When RbFeZrSe3 (space group P2_1/m) is calculated with r²SCAN+rVV10 shifted to the HSE06 gap, the long-wavelength refractive index is 2.81, the electronic part of the relative permittivity (εel) is 7.92, the real refractive index (589 nm) is 3.10, the zero-frequency electronic birefringence Δn(0) is 0.598, the birefringence at 589 nm is 0.987 and the lowest photon energy with direct absorption coefficient α_dir ≥ 1 μm⁻¹ is 0.94 eV. When Sr2CuO4 (space group I4/mmm) is calculated with r2SCAN meta-GGA, the position of the reflectivity dip is 550 nm and the minimum reflectance of the dip is 31 %. When Y6IrBi2 (space group P-62m) is calculated with r²SCAN+rVV10 (remark: metallic, and in good metals electrons carry most of the heat), the Pugh ratio (K/G) is 2.29, the longitudinal sound velocity vL is 3.75 km/s, the transverse sound velocity is 1.97 km/s, the mean sound velocity vm is 2.21 km/s, the characteristic Debye temperature Θ is 216 K and the κ_min is 0.47 W/(m K). When BaCaB2O5 (space group P2_1/c) is calculated with r²SCAN shifted to the HSE06 gap, the lowest photon energy with direct absorption coefficient α_dir ≥ 1 μm⁻¹ is 6.83 eV, the calculated excess of the optical onset over the energy gap is 0.55 eV, the lowest photon energy with direct absorption coefficient α_dir ≥ 10 μm⁻¹ is 7.65 eV, the absorption coefficient at 589 nm from direct transitions is 0.00 per μm and the photovoltaic efficiency limit of a 0.5 μm film from direct optical transitions is 0.0 %. When PmHoO2Te (space group P2_1/m) is calculated with r2SCAN meta-GGA, the volume per atom is 21.1 Å³/atom. We ran r²SCAN+U on SrVO3 (space group Cmcm) and found that its average electron effective mass is 2.00 mₑ. When Ba3ScRu2O9 (space group P-3m1) is calculated with r2SCAN meta-GGA, the stiffness coefficient c11 is 299 GPa, the stiffness coefficient c12 is 100 GPa, the stiffness coefficient c13 is 103 GPa, the stiffness coefficient c33 is 293 GPa, the stiffness coefficient c44 is 102 GPa and the stiffness coefficient c14 is -6.2 GPa. When ThAsSe (space group P4/nmm) is calculated with r2SCAN meta-GGA, the interband imaginary permittivity ε″ at 3 eV is 7.6 and the interband imaginary permittivity ε″ at 5 eV is 11.